{"compound": "triclinic Na₃LiSn₂O₆", "space_group": "No. 1", "method": "DFT (r2SCAN)", "mean interatomic distance between lithium and its 5 nearest neighbouring atoms [Å]": 2.261}